Simulation summary

crystal  space group  functional  energy of formation [eV per atom]  experiment
CN2O2Y2  Immm  r2SCAN  -2.34  -
PdRh2Si3  Pnma  r2SCAN  -0.76  -
As4Hf3La  P-6m2  r²SCAN+rVV10  -1.31  -
CoTe2  Pa-3  r²SCAN+rVV10  -0.18  CoTe2 (Pnnm): formation enthalpy = -19.5 kcal/mol (measured at 603-723 K, corrected to 298 K with estimated heat capacity change, emf cell)
As4BaPdTi2  P-1  r2SCAN  -0.94  -
CdZnO2  P-4m2  r2SCAN  -1.37  -
F2Na2OZn  Cmc2_1  r2SCAN  -2.33  -
CaCoCrVSe6  Cm  r2SCAN  -0.96  -